DFT results

- L12 Rh3V, Nb_V, 1 in 8: r2SCAN a 3.786 Å, average bond length at the dopant site (12 nearest neighbors) 2.711 Å, change in cell volume per atom 0.987 %
- rhombohedral GeSi13 (R3): r2SCAN a 10.21 Å, lattice constant c 9.449 Å
- tetragonal Al4RhSi2Sr (P4/mmm): r2SCAN a 4.200 Å, lattice constant c 8.325 Å
- tetragonal InMgSc6 (P4/mmm), Cd_Sc (next to 2 In, 2 Mg and 8 Sc), 1 in 24: r2SCAN a 4.534 Å, lattice constant c 9.169 Å, average bond length at the dopant site (12 nearest neighbors) 3.190 Å, change in cell volume per atom -0.437 %